Computed values

At the PBEsol+DMFT level, Li substituting for Mo in 2H-MoSe2 (P63/mmc) (1 in 8) shows a largest lasting moment of a d shell in the paramagnet of 0.372 μB and a largest instantaneous moment of a d shell of 1.797 μB.
According to PBEsol+DMFT, Ni substituting for B in BN (F-43m) (1 in 27) has a largest lasting moment of a d shell in the paramagnet of 2.074 μB and a largest instantaneous moment of a d shell of 2.191 μB.
According to PBEsol+DMFT, a (110)-oriented slab of Zn<sub>2</sub>CuTa (about 8 Å thick, with Ni for the outermost Cu) has a largest lasting moment of a d shell in the paramagnet of 0.074 μB, a largest instantaneous moment of a d shell of 0.906 μB and a mass enhancement of the quasiparticles of 1.082.
At the PBEsol+DMFT level, Mn substituting for Fe in FeCo2Ga (Fm-3m) (1 in 8) shows a largest lasting moment of a d shell in the paramagnet of 3.445 μB and a largest instantaneous moment of a d shell of 3.627 μB.
At the PBEsol+DMFT level, a neutral vacancy on the Sn sublattice (VSn) in Li2MnSnSe4 (I-4, no. 82) (32-atom supercell) shows a largest lasting moment of a d shell in the paramagnet of 4.692 μB and a largest instantaneous moment of a d shell of 4.727 μB.
According to PBEsol+DMFT, CoNi2CuAl4 (P4mm) has a largest lasting moment of a d shell in the paramagnet of 0.277 μB and a largest instantaneous moment of a d shell of 1.327 μB.
At the PBEsol+DMFT level, Ni<sub>2</sub>SrF<sub>6</sub>(11-20) surface (P-31m) (7.8 Å film) shows a largest lasting moment of a d shell in the paramagnet of 1.934 μB and a largest instantaneous moment of a d shell of 1.951 μB.
According to PBEsol+DMFT, a substitutional aluminum dopant in alpha-cobalt (P6<sub>3</sub>/mmc) (1 in 36) has a largest lasting moment of a d shell in the paramagnet of 0.710 μB and a largest instantaneous moment of a d shell of 1.609 μB.
According to PBEsol+DMFT, a neutral iron monovacancy in AlFeRuMn (R3m) (32-atom cell) has a largest lasting moment of a d shell in the paramagnet of 2.726 μB and a largest instantaneous moment of a d shell of 3.100 μB.
At the PBEsol+DMFT level, Mo substituting for Ta in Ta2AlC MAX phase (P63/mmc) (1 in 16) shows a largest lasting moment of a d shell in the paramagnet of 0.087 μB and a largest instantaneous moment of a d shell of 1.752 μB.
According to PBEsol+DMFT, a neutral Si vacancy in SrMo2Si2C (P4/mmm) (24-atom cell) has a largest lasting moment of a d shell in the paramagnet of 0.167 μB and a largest instantaneous moment of a d shell of 1.739 μB.
According to PBEsol+DMFT, carbon incorporated on the oxygen sublattice in gadolinium vanadate (I4<sub>1</sub>/amd) (1 in 24) has a largest lasting moment of a d shell in the paramagnet of 0.249 μB and a largest instantaneous moment of a d shell of 1.527 μB.
At the PBEsol+DMFT level, silver incorporated on the silicon sublattice in ε-cobalt monosilicide (6.25% Ag) shows a largest lasting moment of a d shell in the paramagnet of 0.169 μB and a largest instantaneous moment of a d shell of 1.304 μB.
According to PBEsol+DMFT, tungsten incorporated on the chromium sublattice (site 1 of 2) in ordered CrHf<sub>0.5</sub>Zr<sub>0.5</sub>N<sub>2</sub> (R3m) (1 in 8) has a largest lasting moment of a d shell in the paramagnet of 2.587 μB and a largest instantaneous moment of a d shell of 2.861 μB.
At the PBEsol+DMFT level, Rh<sub>3</sub>VLa<sub>2</sub>As<sub>4</sub> (P-4m2) shows a largest lasting moment of a d shell in the paramagnet of 1.774 μB and a largest instantaneous moment of a d shell of 2.526 μB.
At the PBEsol+DMFT level, FeMnGe (Cmcm) shows a largest lasting moment of a d shell in the paramagnet of 2.612 μB and a largest instantaneous moment of a d shell of 2.991 μB.
According to PBEsol+DMFT, Ni<sub>3</sub>GeSe<sub>4</sub> (I-42m) has a largest lasting moment of a d shell in the paramagnet of 0.301 μB, a largest instantaneous moment of a d shell of 1.058 μB and a mass enhancement of the quasiparticles of 1.891.
At the PBEsol+DMFT level, Cu<sub>5</sub>Co<sub>3</sub>Ru<sub>2</sub> (P-6m2) shows a largest lasting moment of a d shell in the paramagnet of 0.520 μB and a largest instantaneous moment of a d shell of 1.559 μB.
According to PBEsol+DMFT, PdCo<sub>3</sub>Fe<sub>4</sub>(110) surface (I4<sub>1</sub>/amd) (6.1 Å film) has a largest lasting moment of a d shell in the paramagnet of 2.749 μB and a largest instantaneous moment of a d shell of 2.887 μB.
At the PBEsol+DMFT level, ZnAgTi<sub>4</sub> (P4/mmm) shows a largest lasting moment of a d shell in the paramagnet of 0.133 μB, a largest instantaneous moment of a d shell of 1.688 μB and a mass enhancement of the quasiparticles of 1.187.
At the PBEsol+DMFT level, a (001) film of VP4 (about 8 Å thick) shows a largest lasting moment of a d shell in the paramagnet of 0.944 μB, a largest instantaneous moment of a d shell of 2.069 μB and a mass enhancement of the quasiparticles of 1.859.
According to PBEsol+DMFT, Nb<sub>2</sub>CSe<sub>2</sub> (C2/m) has a largest lasting moment of a d shell in the paramagnet of 0.090 μB, a largest instantaneous moment of a d shell of 1.671 μB and a mass enhancement of the quasiparticles of 1.057.
At the PBEsol+DMFT level, a neutral Ru vacancy in SrRuAgP (P4/nmm) (32-atom cell) shows a largest lasting moment of a d shell in the paramagnet of 0.087 μB and a largest instantaneous moment of a d shell of 1.432 μB.
According to PBEsol+DMFT, AlFeMnNb(110) surface (F-43m) (4.2 Å film) has a largest lasting moment of a d shell in the paramagnet of 2.244 μB and a largest instantaneous moment of a d shell of 2.790 μB.
At the PBEsol+DMFT level, vanadium incorporated on the tin sublattice in SnNbS<sub>2</sub>Se<sub>2</sub> (P-3m1) (1 in 4) shows a largest lasting moment of a d shell in the paramagnet of 1.992 μB and a largest instantaneous moment of a d shell of 2.373 μB.
At the PBEsol+DMFT level, scandium incorporated on the zirconium sublattice (site 1 of 3) in Co<sub>3</sub>Zr<sub>2</sub>Hf (P-3m1) (1 in 12) shows a largest lasting moment of a d shell in the paramagnet of 0.585 μB and a largest instantaneous moment of a d shell of 1.525 μB.
According to PBEsol+DMFT, Ag substituting for Cu in CuO (P42/mmc) (1 in 16) has a largest lasting moment of a d shell in the paramagnet of 0.845 μB and a largest instantaneous moment of a d shell of 0.945 μB.
At the PBEsol+DMFT level, Cu<sub>2</sub>Co<sub>2</sub>MoNb<sub>3</sub> (P4mm) shows a largest lasting moment of a d shell in the paramagnet of 0.336 μB, a largest instantaneous moment of a d shell of 1.780 μB and a mass enhancement of the quasiparticles of 1.348.
According to PBEsol+DMFT, a neutral interstitial oxygen atom in 2H-vanadium diselenide (24-atom cell) has a largest lasting moment of a d shell in the paramagnet of 0.822 μB and a largest instantaneous moment of a d shell of 1.947 μB.
According to PBEsol+DMFT, Pd substituting for Au in MnAuZn6 (P4/mmm) (1 in 4) has a largest lasting moment of a d shell in the paramagnet of 2.807 μB and a largest instantaneous moment of a d shell of 3.054 μB.
According to PBEsol+DMFT, Ni<sub>2</sub>MgCa<sub>2</sub>O<sub>6</sub> (Amm2) has a largest lasting moment of a d shell in the paramagnet of 1.048 μB and a largest instantaneous moment of a d shell of 1.445 μB.
According to PBEsol+DMFT, Ni<sub>3</sub>Pt<sub>2</sub>Co<sub>2</sub> (R3m) has a largest lasting moment of a d shell in the paramagnet of 1.488 μB, a largest instantaneous moment of a d shell of 1.869 μB and a mass enhancement of the quasiparticles of 3.178.